{"compound": "triclinic RuAg₂CO₂F₆", "space_group": "No. 2", "system": "start: HSE06", "method": "spin-polarised G0W0@HSE06", "E(lowest unoccupied d) − E_CBM (G₀W₀/HSE06) [eV]": 0.00}
{"compound": "orthorhombic CdCuO₂", "space_group": "No. 67", "system": "start: HSE06", "method": "spin-polarised G0W0@HSE06", "E(lowest unoccupied d) − E_CBM (G₀W₀/HSE06) [eV]": 1.32}
{"compound": "TaMoO5", "space_group": "C2/c", "method": "spin-polarised G0W0@HSE06", "E(lowest unoccupied d) − E_CBM (G₀W₀/HSE06) [eV]": 0.00}
{"compound": "rhombohedral Ni₃HgO₄", "space_group": "No. 166", "method": "spin-polarised G0W0@HSE06", "E(lowest unoccupied d) − E_CBM (G₀W₀/HSE06) [eV]": 3.40}
{"compound": "monoclinic MnCu₃NaTeO₆", "space_group": "No. 5", "system": "start: HSE06", "method": "spin-polarised G0W0@HSE06", "E(lowest unoccupied d) − E_CBM (G₀W₀/HSE06) [eV]": 3.15}
{"compound": "monoclinic NbNa₄O₅", "space_group": "No. 15", "system": "start: HSE06", "method": "spin-polarised G0W0@HSE06", "E(lowest unoccupied d) − E_CBM (G₀W₀/HSE06) [eV]": 3.68}
{"compound": "Ag2Cu(SO4)F2", "space_group": "Cm", "system": "start: HSE06", "method": "spin-polarised G0W0@HSE06", "E(lowest unoccupied d) − E_CBM (G₀W₀/HSE06) [eV]": 0.34}
{"compound": "trigonal Ge₂TcO₆", "space_group": "No. 162", "system": "start: HSE06", "method": "spin-polarised G0W0@HSE06", "E(lowest unoccupied d) − E_CBM (G₀W₀/HSE06) [eV]": 0.00}